Simulation summary

| formula | space group | case | method | result |
|---|---|---|---|---|
| FeWB(100) surface | Pnma | outermost layer B, subsurface Fe | DFT-r2SCAN | direction-averaged surface stress (tensile positive) 4.6 N/m |
| Pb2HF10P(10-1) surface | P-1 | outermost layer 2 F, subsurface F, from the bulk band edges | DFT-HSE06 | electron affinity (EA) 2.00 eV |